Computed values

ωB97M-V//ωB97X-D3(BJ) run on gas-phase abstraction MoH2(EtCp)2 + H → MoH(EtCp)2 + H2 (remark: this method missed its lab check on transition metals' reaction enthalpies) finished: ΔrH(298 K) = -155.4 kJ/mol, ΔrG(100 °C, 1 bar) = -162.3 kJ/mol, ΔrG(200 °C, 1 bar) = -164.0 kJ/mol, ΔrG(300 °C, 1 bar) = -165.7 kJ/mol, ΔrG(400 °C, 1 bar) = -167.3 kJ/mol